Simulation summary

Q: What does r2SCAN+rVV10 give for tungsten oxydichloride (WOCl2) (C2/m, No. 12) (at 3 GPa)?
A: The longest center-to-vertex distance in the W coordination polyhedron is 1.889 angstrom and the volume strain εV is -6.743 %.

Q: What does rev-vdW-DF2 give for VClBr3 (Pmn21, No. 31) (at 1.5 GPa)?
A: The near-Fermi-level density of states (DOS, window half-width ≈ 0.2 eV) is 0.891 states/eV per atom, the spin polarization near the Fermi level is 100 % and the maximum atom-resolved spin moment is 1.005 μ_B.

Task: estimate the OFR2 result for tantalum disilicide (TaSi2) (C2/m, No. 12) (-1% uniaxial strain along [001]).
Answer: near-Fermi-level density of states (DOS, window half-width ≈ 0.2 eV) 0.559 states/eV per atom

Q: What does GGA-PBEsol give for MnNi5Cu2 (I4/mmm, No. 139) (at 4 GPa)?
A: The total magnetic moment per atom is 0.62 μB/atom.

Q: What does GGA-PBEsol give for NaAlSe2 (P-3m1)?
A: The reciprocal of the direction-averaged inverse hole effective mass is 0.524 mₑ, the Hill-averaged shear modulus GH is 31.02 GPa, the modulus of elasticity (Hill average) is 77.38 GPa, the C11 is 112.0 GPa and the C12 is 36.82 GPa.

Q: What does r²SCAN give for Ba3Ag3AuIn2 (Cm, No. 8) (-0.5% biaxial strain in the (100) plane)?
A: The longest center-to-vertex distance in the Ag coordination polyhedron is 3.640 angstrom and the (100) out-of-plane strain is 0.523 %.

Q: What does GGA-PBEsol give for Cd2Zn5Te7 (R3m, No. 160)?
A: The atomic volume is 29.7 A^3/atom.

Task: estimate the GGA-PBEsol result for Fe3Ir2PdNi6 (Pmm2).
Answer: unit-cell parameter a 3.587 angstrom, lattice constant b 3.615 angstrom, cell length c 10.82 angstrom, density 11.96 g/cm^3, mean nearest-neighbour distance 2.512 angstrom and shortest Ni–X distance (X in the first shell) 2.450 angstrom

Task: estimate the r²SCAN result for NiGe2P3 (Cm, No. 8) (on the lattice of NiSi2P3).
Answer: near-Fermi-level density of states (DOS, window half-width ≈ 0.4 eV) 0.241 states/eV per atom

Task: estimate the LDA result for C6H8O4 (P1, No. 1) (at 1 GPa).
Answer: reciprocal of the direction-averaged inverse hole effective mass 3.986 mₑ

Task: estimate the LDA result for InCuAl2O4 (P-6m2, No. 187).
Answer: formation energy -2.40 eV/atom

Q: What does HSE give for an isolated sheet of NbSe2Cl2 (-1% uniaxial strain in its plane, at right angles to a shortest lattice vector)?
A: The theoretical bandgap energy is 2.20 eV.

Q: What does r²SCAN give for Sr2VNbO6 (C2/m, No. 12) (spins ferromagnetic) (remark: doubtful: it includes the strain energy of another functional's geometry)?
A: The formation energy is -3.17 eV/atom.

Task: estimate the GGA-PBEsol result for Y5Nb2O12 (C2/m, No. 12) (-1% biaxial strain in the (001) plane).
Answer: atomic volume 13.0 A^3/atom

Q: What does HSE06+D3(BJ) give for Nb2Sn3S10 (C2/m, No. 12) (+1.5% shear strain between [010] and [100])?
A: The me* is 1.06 mₑ.

Task: estimate the GGA-PBEsol result for AgGa2S3Cl (Cm, No. 8) (remark: without LO-TO splitting).
Answer: top zone-centre optical mode 378 cm-1